DFT results

Calculations on Cu2MgSiSe4 (Pmn21) with HSE06 yield a calculated smallest direct gap of 2.15 eV.